Within RPBE on r2SCAN geometries, Ir diffusion by exchange with a vacancy in cubic Ni₃Si in Pm3̄m, #221 (at a Ni lattice site with a paired Ni vacancy, rich limits bounded by the pure elements or by spontaneously forming vacancies, no competing compounds included) (remark: the same calculation in r2SCAN missed its lab check; diffusion in real samples may be far faster) is found to have a diffusion activation energy at the equilibrium vacancy concentration under Ni-rich conditions of 2.49 eV and a diffusion activation energy at the equilibrium vacancy concentration under Si-rich conditions of 1.92 eV. Within r2SCAN molecular dynamics, the recoil ejection of O from the surface of rearranged form of fluorinated β-Ga2O3(010), with terminal F and bridging F (kick along the outward normal to the O atom, which has 4 O-Ga bonds to the surface and lies 3.01 Å below the highest atom, 1.37 nm² cell at 0 K) (remark: not checked against measurements; it probably has to squeeze past another atom; from the kinematics of one elastic head-on hit from behind, so not a sputtering threshold) is found to have a He ion energy required to give the threshold recoil in a head-on elastic collision of 17.6 eV, a Ne ion energy required to give the threshold recoil in a head-on elastic collision of 11.4 eV, an Ar ion energy required to give the threshold recoil in a head-on elastic collision of 13.8 eV, a Kr ion energy required to give the threshold recoil in a head-on elastic collision of 21.0 eV, a Xe ion energy required to give the threshold recoil in a head-on elastic collision of 29.1 eV and a min. e-beam energy for threshold recoil of 76.6 keV. polar orthorhombic (Pca21) HfO2 with Sc on 12.5% of the cation sites and compensating vacancies on 3.12% of the O sites ((001) film at +2% biaxial strain, one quasi-random Hf28Sc4O62 cell, uniform polarization reversal with the polar and spacer layers swapping roles) was studied in HSE06 on r2SCAN+rVV10 geometries (remark: not checked against measurements; the path passes a structure below both polar states), where its activation barrier for ferroelectric switching equals 28.9 meV per formula unit. N substituting for O (N(O)) in wurtzite ZnO (1 × 10^20 defects per cm^3, each with charge +1 and 2 unpaired electrons, no scattering by free carriers, mean over crystal directions) was studied in r2SCAN + T-matrix and Boltzmann transport (remark: this method missed its lab check on dopants that give free carriers; the defect's scattering is probably a little low; leaves out scattering by the defect's spin or reorientation; sensitive to a small gap between the defect's levels), where its lattice contribution to the thermal conductivity at 200 K equals 50.2 W/mK, its lattice contribution to the thermal conductivity at 400 K equals 25.7 W/mK and its lattice contribution to the thermal conductivity at 600 K equals 16.7 W/mK. Si on Al's site next to Zn on Al's site in α-Al2O3 in R-3c (charge 0, atom: Si with 6 O at 1.82 Å, part of the defect) was studied in DFT (r2SCAN), where its ground-state partial charge on silicon from Bader analysis equals 3.24 e. Within r2SCAN on r2SCAN+rVV10 geometries, the reaction As-Se + HCl → As-Cl + H-Se of one molecule with one As-Se bond in amorphous As2Se3 (lowest found in a search over such bonds) (remark: the same calculation in r2SCAN+rVV10 missed its lab check on reaction energies; a learned potential made the glass) is found to have a reaction energy relative to the gas-phase molecule and the pristine glass (negative = exothermic) of 0.03 eV. MoCl₄(ads) on C₂H₅-precovered Mo(110) with a C₂H₅ areal density of 3.6 × 10^14 cm⁻² (lateral cell area: 1.12 nm²) was studied in r2SCAN+rVV10//rev-vdW-DF2 (remark: the same calculation in rev-vdW-DF2 missed its lab check on clean surfaces; it may split as it lands; an adsorbed state may be short-lived), where its adsorption energy penalty vs. the clean surface (positive = weaker binding) equals 1.00 eV. Within DD-PBE0 on HSE06 geometries, the S-S pair (S(O)–S(O)) in monoclinic HfO₂ in P2₁/c, #14 (charge +1, spin 1/2, on the O site with 3 Hf at a mean 2.08 Å and the O site with 3 Hf at a mean 2.08 Å, about C1 symmetry, nucleus: O with 3 Hf at 2.08 to 2.12 Å, 2.6 Å from the atom with the most spin) (remark: this charge is never the stable one) is found to have an isotropic ¹⁷O hyperfine constant A_iso of -15.1 MHz, an axial component of the ¹⁷O hyperfine tensor, (A∥ − A_iso)/2 of -6.59 MHz, an e²qQ/h for ¹⁷O of -1.12 MHz and a spin density integrated over the atom's Voronoi cell of 0.041 electrons. Co diffusion along the Σ5 (310)[001] symmetric tilt grain boundary in fcc Rh was studied in DFT (r2SCAN) (remark: this method missed its lab check; may depend on the cell's width), where its cobalt interstitial or interstitialcy migration barrier in the [001] direction equals 1.47 eV and its cobalt interstitial or interstitialcy migration barrier in the [13̄0] direction equals 1.06 eV. Within PBEsol on HSE06 geometries, Ga on Ge's site next to Si on Ge's site in rutile GeO2 in P42/mnm (charge 0, spin 1/2, about Cs symmetry, nucleus: O with 1 Si at 1.84 Å, 1 Ge at 2.05 Å and 1 Ga at 2.08 Å, with the most spin) is found to have an isotropic ¹⁷O hyperfine constant A_iso of -16.2 MHz, an axial component of the ¹⁷O hyperfine tensor, (A∥ − A_iso)/2 of -52.7 MHz, an e²qQ/h for ¹⁷O of -0.69 MHz and a spin density integrated over the atom's Voronoi cell of 0.350 electrons. An ordered monolayer of the thiol C18H38S (R-SH → RS* + ½ H2, R = octadecyl) on bare Ru(0001) (3.97 molecules per nm², 1 per cell) was studied in optB88-vdW on rev-vdW-DF2 geometries (remark: not checked against measurements; noisy by about 0.05 eV), where its bare-surface work function Φ_0 equals 5.32 eV. γ-InSe (R3m) with 2 at.% of the In sublattice occupied by Cd (3.4×10^20 cm^-3) (bulk vdW solid, neutral dopant array, site coordinated by 3 Se plus 1 In in the upper half of the layer (z), undoped-host lattice parameters from r2SCAN+rVV10, site point group 3m, SOC off) was studied in LAK on r2SCAN+rVV10 geometries (remark: the same calculation in HSE06 missed its lab check; another form is close in energy, and other methods may prefer it), where its increase in the optical absorption threshold energy equals 0.431 eV, its m*_h,opt equals 0.515 m_e and its unscreened plasma frequency equals 0.954 eV. a parallel bilayer of WSi2N4 midway between AbBcBbA BcCaCcB and AbBcBbA CaAbAaC stacking (at -4% biaxial strain, sites lettered from the bottom, anions in capitals) was studied in r2SCAN+rVV10 (remark: not checked against measurements), where its ΔE relative to AbBcBbA BcCaCcB stacking equals 9.40 meV per unit cell and its distance from the top atomic plane of the lower layer to the bottom atomic plane of the upper layer equals 3.060 Å. the antipolar Pbca phase of Hf₀.₅Zr₀.₅O₂ with La substituted on 12.5% of the cation sites and 3.12% of the O sites vacant for charge compensation (0% biaxial strain relative to the polar phase's (111) plane, lowest-energy orientation for this phase, one Hf₁₄Zr₁₄La₄O₆₂ SQS cell) was studied in DFT (LDA) (remark: not checked against measurements), where its relative energy (polar Pca2_1 film = 0) equals -1.1 meV per formula unit. Within rev-vdW-DF2, SiHI₂/Si-terminated NbSi₂(101̄2) with an F precoverage of 16.3 nm⁻² (lateral cell area: 1.53 nm²) (remark: the surface itself rearranges; the layer rearranges into a lower form than its reference; the layer has a lower arrangement that the search missed; may include a further rebuilding of the surface) is found to have a minimum Si-Si bond length between adsorbate and surface of 2.40 Å, a largest I-Si bond length inside the adsorbate of 2.45 Å and an adsorbate Si–H bond length of 1.48 Å. Within harmonic transition-state theory on rev-vdW-DF2, H loss from surface-bound AlH₂(acac) on Pt(111), yielding AlH(acac)* and H* (acac: acetylacetonate) (remark: this method missed its lab check on barriers; a pose with a barely broken bond is lower; the saddle is mainly another motion than the bond's breaking) is found to have a log10 of the reverse rate constant in s⁻¹ at 300 °C, per site at unit coverages of -11.9. An In atom (with a share of the trapped electrons; neighbours O at 2.14, 2.27, 2.34 and 2.42 Å; nearest metal Zn at 2.84 Å; 1.57 Å from the defect) at an O vacancy with one H 2.5 Å away (charge -1; as H on metal; the missing O was bonded to 2 In and 2 Zn; the metals nearest to the vacant site are In at 1.6 Å, In at 1.9 Å, In at 2.5 Å, Zn at 2.5 Å and Zn at 2.8 Å) in non-crystalline In–Ga–Zn oxide with [In]:[Ga]:[Zn] = 5:1:6 was studied in HSE06 on r2SCAN geometries (remark: such values missed their lab check, which had only other elements; a learned potential made the glass; it may ionize in a larger cell; metals trap two of the electrons, and in HSE06 such forms are almost never as stable as charge +1; includes a lasting rearrangement of the glass), where its nuclear quadrupole interaction constant C_Q(¹¹⁵In) equals -231 MHz and its η (EFG) equals 0.72. Within transition-state theory on r2SCAN+rVV10, the reaction Ge-O-H* + ZrCl4 → Ge-O-ZrCl3* + HCl (next cycle's ligand exchange; following O-H* + GeCl4 → O-GeCl3* + HCl and then O-GeCl3* + H2O → O-GeCl2(OH)* + HCl and then O-GeCl2(OH)* + H2O → O-GeCl(OH)2* + HCl and then O-GeCl(OH)2* + H2O → O-Ge(OH)3* + HCl; the grafted Ge is bonded to one O of the surface) on α-cristobalite SiO₂(101) surface with 4.9 single silanol groups/nm² (lateral cell size 1.63 nm²) (remark: this method missed its lab check on barriers; a lower path may exist; the products lie above the transition state) is found to have a lg(k/s⁻¹) for passage over the barrier from the adsorbed state at 100 °C of 0.7, a lg(k/s⁻¹) for passage over the barrier from the adsorbed state at 200 °C of 3.2, a lg(k/s⁻¹) for passage over the barrier from the adsorbed state at 300 °C of 4.9 and a lg(k/s⁻¹) for passage over the barrier from the adsorbed state at 400 °C of 6.0. Si-terminated ZrSi₂(021) with one Zr atom 1.1 Å below the surface replaced by In (lattice parameters c < a < b, In relaxed off-site) was studied in BEEF-vdW on rescaled rev-vdW-DF2 geometries (remark: the same calculation in rev-vdW-DF2 missed its lab check on pure metals), where its substitution energy of In for Zr (In referenced to gas-phase InH₃ minus 3/2 H₂, Zr to solid Zr) equals 0.67 eV. the gas-phase protonolysis TS for TaI₅ + PH₃ → Ta(PH₂)I₄ + HI (on the singlet potential energy surface) was studied in ωB97X-D3(BJ), where its distance between the H and I atoms of the bond being made equals 1.64 Å and its MBO(H···I) for the bond being formed equals 0.82. Within RPBE//r2SCAN+rVV10, the ligand transfer F* + GeCl4 → Cl* + GeFCl3, which hands Cl to the added Al atom (originally bonded to 5 F) on α-AlF₃(011̄2) plus one AlF₃ unit (A = 1.92 nm² per surface cell) (remark: not checked against measurements; the product has a lower form) is found to have a ΔE_rxn (separated reactants → separated products) of 0.39 eV and an energy of the desorbed gaseous product relative to its adsorbed state of -0.35 eV. Within PBEsol on r2SCAN geometries, La on Cu's site in amorphous Cu50Zr50 (mean over sites) (remark: not checked against measurements; a learned potential made the glass; some hops differ from the host atom's; only 1 site gave a value; sites were chosen for an easy hop of the host's atom) is found to have a binding energy with an adjacent copper vacancy, positive when binding is favorable of -0.19 eV. the reaction CH₃NC(CH₃)O* + O* → CH₃C(O)NCH₂* + OH* on the Cu(111) surface was studied in optB88-vdW//rev-vdW-DF2 (remark: the same calculation in rev-vdW-DF2 missed its lab check), where its E_a relative to separately adsorbed reactants equals 1.06 eV. Within DD-PBE0 on HSE06 geometries, a silicon–oxygen divacancy (V(Si)–V(O)) in zircon-type ZrSiO₄ (charge -3, spin 1/2, about Cs symmetry, nucleus: Zr with 7 O at 2.00 to 2.36 Å, 3.71 Å from the atom with the most spin) (remark: hardly checked against measurements for such a metal; much of the isotropic part may be the PAW potential's error; the isotropic part is numerically unsure by about 3 MHz; the orbital term is left out, and may be large; the isotropic part lacks core polarization) is found to have an a_iso(⁹¹Zr) of -19.2 MHz. A Si atom (in SiH3; bonded to 3 H, and to O of the surface) of the adsorbed product of the step O-H* + SiH3(NiPr2) → O-SiH3* + HNiPr2 on (OH + H)/AlN(101̄0) (one Al-OH bond per top Al, one N-H bond per top N) (coverage = 1.08/nm2) was studied in r2SCAN ΔSCF on r2SCAN+rVV10 geometries (remark: not checked against measurements; the surface is metastable, as it has a lower form; the product may have lower forms), where its ΔE_B(Si 2p3/2) relative to gaseous SiH₃(NiPr₂) (reference Si bound to 3 H and N) equals -0.28 eV, its initial-state contribution to the Si 2p3/2 core-level shift relative to Si bonded to 3 H and N in gaseous SiH₃(NiPr₂) equals 0.40 eV and its screening contribution to the Si 2p3/2 CLS relative to gas-phase SiH₃(NiPr₂) (Si bonded to 3 H and N) equals -0.68 eV. AlH₂(CH₂CHCH₂)/NiAl(100) (Al-terminated) was studied in RPBE//rev-vdW-DF2 (remark: the same calculation in rev-vdW-DF2 missed its lab check; some starts fell apart, so it may be short-lived), where its ΔE_ads (negative for stable adsorption) equals -2.31 eV and its reaction energy of formation from solid aluminum, gaseous CH₄ and gaseous H₂ equals 2.04 eV. Within r2SCAN+rVV10 on r2SCAN geometries, an extra K atom in amorphous SnO2 (Fermi level at mid-gap) (remark: not checked against measurements; a learned potential made the glass) is found to have an equilibrium charge state of 1 e. the gas-phase reaction CoCp(CO)2 + Si(OH)(OSiH3)3 → Co(OH)(CO)2 + Si(OSiH3)3(cyclo[CHCHCHCHCH]) (second reactant: a molecular model of a lone silanol; surface modeled: silica) was studied in ωB97M-V//ωB97X-D3(BJ) (remark: another of the model's groups binds in the highest saddle, which may lie too low), where its Eckart tunnelling factor for the highest-energy transition state of the triplet pathway at 100 °C equals 1, its Eckart tunnelling factor for the highest-energy transition state of the triplet pathway at 200 °C equals 1, its Eckart tunnelling factor for the highest-energy transition state of the triplet pathway at 300 °C equals 1 and its Eckart tunnelling factor for the highest-energy transition state of the triplet pathway at 400 °C equals 1. a short-circuited TaC(111)/ZnO(0001)/TaC(111) capacitor with a wurtzite film and Ta-terminated electrodes (monodomain film 8 cation layers thick, rock-salt-type TaC strained into registry with it) was studied in LDA on r2SCAN+rVV10 geometries (remark: not checked against measurements; an interface reacted; sensitive to the k-mesh; carriers spilled into the film in r2SCAN+rVV10, so barriers and fields reflect a pinned band edge, not the interface), where its E_⊥ in the film (normal to the film plane, negative if opposing P) equals 4.2 MV/cm. A recoiling Sb atom in cubic AlSb in F4̄3m, #216 (PKA coordinated by 4 Al, 144-atom supercell, 0 K, recoil direction [0.32 -0.48 1], 26° from the direction to a bonded neighbor, impact parameter 1.2 Å with the Al atom 2.4 Å ahead, single trajectory, PKA energy 14.3 eV) was studied in r2SCAN molecular dynamics, where its PE at 7.58 fs, referenced to the perfect lattice equals 0.67 eV, its PE at 10 fs, referenced to the perfect lattice equals 1.17 eV, its PE at 15.01 fs, referenced to the perfect lattice equals 2.44 eV, its PE at 23.33 fs, referenced to the perfect lattice equals 3.64 eV, its PE at 35.27 fs, referenced to the perfect lattice equals 4.20 eV and its PE at 50.4 fs, referenced to the perfect lattice equals 5.90 eV. Within r2SCAN+rVV10, the band of the rock of CH3 bonded to Ga (mixed with the Ga-O stretch of OH bonded to Ga; the lower in wavenumber of 2 such; 2 modes per cell) at the reacting site before the step O-GaMe2* + H2O → O-GaMe(OH)* + CH4 (earlier: GaMe3 binds at O-H and loses Me as CH4) on amorphous InGaZnO₄ with a surface OH density of 6.9 nm⁻² (A_cell = 1.2 nm²) (remark: not checked against measurements; one small patch, and a learned potential made the glass) is found to have an out-of-plane IR intensity per cell of 4.7 km/mol. Within optB88-vdW//rev-vdW-DF2, the elementary step Si₂Cl₆* → SiCl₂SiCl₃* + Cl* on Mo₃Si(110) (Si termination) with PF₃ pre-adsorbed at 3.0 per nm² (lateral cell area: 1.35 nm²) (remark: the same calculation in rev-vdW-DF2 missed its lab check on clean surfaces' barriers; the layer rearranges into a higher form than its reference, and a lower one may exist; any barrier to entering the layer is left out) is found to have an apparent activation energy relative to the gas-phase reactant of -0.45 eV.